Task: estimate the r2SCAN+rVV10 result for the etch step (*NH)Si(CH3)3 + HCl(g) → *NH2 + SiCl(CH3)3(g) (HCl breaking the last Si-N back bond) on hydroxylated α-cristobalite SiO2(101) (4.9 OH/nm², single silanols) (1.63 nm² cell).
Answer: post-reaction outward dipole of the simulation cell minus that of the pre-reaction surface (any gas-phase product excluded) -0.05 e Å

Q: What does r2SCAN+rVV10 give for the etch step (*Si)(*SiH)2SiH + F2(g) → (*Si)(*SiH)SiHF + *SiHF (F2 breaking the Si-Si chain bond) on Si(110):H (1 H per top Si) (1.25 nm² cell) (remark: the molecule's second half may instead land elsewhere or escape)?
A: The outward dipole moment of the cell with the products adsorbed, relative to the unreacted surface is -0.11 e Å.

Q: What does r2SCAN+rVV10 give for the etch step (*Ge)2(*GeH)Si(OH) + HF(g) + H2O(g) → (*Ge)2SiF(OH) + *GeH2 + H2O(g) (HF breaking the Si-Ge dimer bond, with H2O as the proton's relay) on slab of Si0.5Ge0.5(100) with OH and H bonded to the Si and Ge atoms of each dimer, respectively, on alternating sides of the row (at the Si that starts bonded to O at 1.66, Ge at 2.39, Ge at 2.39 and Ge at 2.46 Å, whose 2.46 Å bond breaks, 1.22 nm² cell) (remark: one random arrangement of the alloy)?
A: The post-reaction outward dipole of the simulation cell minus that of the pre-reaction surface (any gas-phase product excluded) is -0.35 e Å.